Calculated properties

DFT-HSE06 gives Rb3Ag3Sb2 (R-3m) a formation energy per atom of -0.4 eV per atom.

DFT-HSE06 gives tetragonal Y2Ti2O4Se3 (No. 139) a computed direct gap E_g^dir of 1.55 eV, a ρ_calc of 5.05 g/cm3 and an energy above the lowest-energy combination of other phases of 66 meV/atom.

r2SCAN+U predicts that NaMnSi2O6 (C2/c) has a magnetic moment of 0.4 μ_B/atom.

r2SCAN0 gives tetragonal BOF (No. 80) a V/N of 15 Å3/atom.

r2SCAN+rVV10 predicts that orthorhombic CuF4 (No. 43) has a computed electronic band gap of 0.5 eV.

r2SCAN+U gives CuMnGa2O5 (C2/m) a formation energy per atom of -1.8 eV per atom.

r2SCAN fit to orders gives rhombohedral Ni2CoTeO6 (No. 146) (transition: Curie) a Weiss constant from a fit to ordered spin states of -55 K.

r2SCAN+rVV10 gives trigonal RbTlTe (No. 157) a formation energy per atom of -0.8 eV per atom.